Crystal & Symmetry & Method & Result \\
\hline
CaNiIO$_{6}$ & P312 & r2SCAN & V$_{zz}$ at the O nucleus 13.9 ×10²¹ V/m²; (V$_{xx}$ − V$_{yy}$)/V$_{zz}$ at the O site 0.47; magnitude of the O quadrupole coupling constant 8.62 MHz; highest O NQR frequency 2.49 MHz \\
Ti$_{3}$Fe$_{2}$Ag & P4/mmm & r2SCAN & ρλ along the worst axis 73.7 ×10⁻¹⁶ Ω m² \\